First-principles data

Compound; Case; Theory; Remark; Al 2p3/2 chemical shift referenced to the substrate's own Al 2p3/2 line [eV]; Al 2p3/2 core-level shift excluding final-state screening, relative to the same line of the substrate [eV]; Relaxation contribution to the Al 2p3/2 chemical shift with respect to the substrate peak [eV]
OH-terminated amorphous Al2O3 (7.2 OH nm⁻²); "surface Al atom (bonded to 4 O, and to N of the adsorbate; 1.7 Å below the adsorbate-free surface's top heavy atom) beside intact adsorbed SiH2(NEt2)2, θ = 0.45 nm⁻²"; r2SCAN ΔSCF on r2SCAN+rVV10 geometries; "its lab check passed, but had no case like this; one small patch, and a learned potential made the glass; the surface is metastable, as it has a lower form"; 0.58; 0.61; -0.03